Within PBEsol ΔSCF on r2SCAN+rVV10 geometries, an N atom (in C2H6N; bonded to 2 C, and to Ga of the surface) of the adsorbed product of the step Hf(NMe2)3* → Hf(NMe2)2* + NMe2* (earlier: Hf(NMe2)4 dissociates at its bond to NMe2) on clean a-InGaZnO4 slab (coverage 0.86 per nm²) (remark: not checked against measurements; one small patch, and a learned potential made the glass; the product may have lower forms) is found to have a N 1s core-electron binding energy shift (ΔCEBE) relative to N coordinated by 2 C and one Hf in the free TDMAH molecule of 0.49 eV.
a single Pt adatom on Cu(100) under 1.5% of biaxial compression was studied in RPBE (remark: the same calculation in r2SCAN+rVV10 missed its lab check on metal adatoms), where its Ead, free-atom reference (negative for exothermic adsorption) equals -4.364 eV.
Within r2SCAN+rVV10, a shorted metal-ferroelectric-metal structure of Pca2_1 Hf0.5Zr0.5O2(001) with Mo(110) as top and bottom electrodes (8 cation planes thick, ordered alloy, bcc Mo strained to fit the film, abrupt single-domain model, polarization counted from cubic fluorite, with Al in place of the metal of the electrode's first plane at its top interface, polarized away from the top interface) (remark: not checked against measurements; an electrode reconstructed) is found to have an out-of-plane polarization change ΔPz from cubic fluorite to the film-center structure at zero field of 56.1 μC/cm², an electric flux density at the center of the film of 56.6 μC/cm² and a mid-film ε⊥ (vs. bulk clamped to the film's in-plane lattice) of -0.1 %.
The etch step (*Ge)SiBr3 + HBr(g) → *GeH + SiBr4(g) (HBr breaking the last Si-Ge back bond) on Ge(111), with one H on each top Ge atom (1.25 nm² cell) was studied in r2SCAN+rVV10, where its ZPE correction to E_ads (before reaction) equals 0.02 eV and its ΔZPE of reaction (isolated reactants to isolated products) equals 0.05 eV.
Within RPBE ΔSCF on r2SCAN+rVV10 geometries, an F atom (bonded to Ta, and to Al of the surface; one of 2 alike) of intact adsorbed TaF5 on pristine NiAl(110) (coverage 1.08 per nm²) (remark: not checked against measurements) is found to have a ΔEB(F 1s) + Φ(adsorbate-free surface), relative to the average over 5 F bonded to Ta in gaseous TaF5 of -3.30 eV.
An O atom (neighbours Ga at 1.91 Å (which has 4 O), Zn at 1.94 Å (4 O), Zn at 1.99 Å (3 O), Zn at 2.04 Å (4 O); 2.54 Å from the defect) at interstitial H (charge -1; as H on metal; nearest metals Zn at 1.7 Å, Zn at 1.7 Å, Zn at 2.6 Å, Ga at 2.7 Å and Zn at 2.7 Å) in gallium zinc oxide (amorphous, 1 Ga per 2 Zn) was studied in DFT (r2SCAN) (remark: not checked against measurements; a learned potential made the glass; usually not the lowest form at this charge; without the cell's charged background, about 0.2 eV higher per unit of positive charge; with the core hole its sign may differ), where its ΔEB(O 1s, initial state) with respect to the pristine-film O average equals -0.07 eV and its O 1s binding energy shift in the initial-state approximation, relative to the same atom without the defect equals -0.52 eV.
Within r2SCAN with a full core hole, an O atom (neighbours Ga at 1.84 Å (which has 4 O), Zn at 1.89 Å (5 O), In at 2.00 Å (5 O)) in amorphous InGaZnO_x (In/Ga/Zn molar ratio 3/2/1) (defect-free, quenched sample 1, 1 eV broadening, energy scale calibrated to ZnO's measured peak) (remark: such values missed their lab check; a learned potential made the glass) is found to have an O K-edge absorption onset at a cross section of 0.25 Mb of 532.27 eV, a centroid energy of the O K-edge absorption spectrum between 528 and 548 eV of 538.79 eV, an O K-edge XAS peak position (1st of 4 peaks) of 534.5 eV, a photon energy of O K-edge absorption peak 2 of 4 of 536.8 eV, an O K-edge photoabsorption peak location (no. 3 of 4) of 542.4 eV and an energy of the 4th of 4 peaks in the oxygen K-edge X-ray absorption spectrum of 544.4 eV.
Within ωB97X-D3(BJ), the saddle point for the gas-phase VCl4 + Si2Cl6 → V(SiCl3)Cl3 + SiCl4 silylation reaction (doublet path) is found to have a total spin population on the atoms of the first reactant of 1.10.
Interstitial Ta in zinc-blende BP in F-43m (charge +1) was studied in hybrid DFT (HSE06) (remark: from a small supercell, whose images affect the defect strongly), where its distance between Ta and its 3 nearest B neighbours equals 2.11 Å, its Ta–B bond-stretching stiffness for each of the 3 B atoms closest to Ta equals 13.7 eV/Å², its 4th shortest Ta–B interatomic distance equals 2.21 Å, its Ta–B stretching force constant for the 4th nearest B atom equals 14.4 eV/Å², its distance between Ta and its 3 nearest P neighbours equals 2.40 Å and its Ta–P bond-stretching stiffness for each of the 3 P atoms closest to Ta equals 10.8 eV/Å².
N on Si's site next to Pt on Si's site in diamond cubic Si in Fd-3m (net spin 0 μB at charge +1 and 1 μB at charge 0) was studied in DFT (r2SCAN) (remark: one charge is never the lowest (negative U); such barriers missed their lab check, and real ones can be far lower), where its Marcus barrier height for hole trapping at the defect with charge 0 equals 0.19 eV.
B substituting for Al complexed with Y substituting for Al in wurtzite AlN in P63mc (charge 0) was studied in DFT (r2SCAN) (remark: such values missed their lab check, which had only other elements), where its average change in aluminum 2p binding energy from its perfect-crystal value for 2 atoms 2.6 Å from the defect center (initial-state approximation) equals 0.10 eV, its average change in aluminum 2p binding energy from its perfect-crystal value for 2 atoms 3.0 Å from the defect center (initial-state approximation) equals -0.46 eV, its initial-state Al 2p core-level binding energy shift relative to the pristine crystal for an atom 3.3 Å from the defect center equals 0.38 eV, its average change in aluminum 2p binding energy from its perfect-crystal value for 2 atoms 3.8 Å from the defect center (initial-state approximation) equals 0.17 eV and its initial-state Al 2p core-level binding energy shift relative to the pristine crystal for an atom 4.2 Å from the defect center equals 0.13 eV.
the reaction HBr* → Br* + H* on Al-terminated Al3Ta(110) precovered with 7.2 Br per nm² (1.4 nm² cell) was studied in harmonic transition-state theory on RPBE//rev-vdW-DF2 (remark: the surface itself rearranges; the layer has a lower arrangement that the search missed; may include a further rebuilding of the surface; the saddle is mainly another motion than the bond's breaking), where its 200 °C forward rate constant, log10(k/s⁻¹) equals 2.3, its 300 °C forward rate constant, log10(k/s⁻¹) equals 4.0 and its 400 °C forward rate constant, log10(k/s⁻¹) equals 5.1.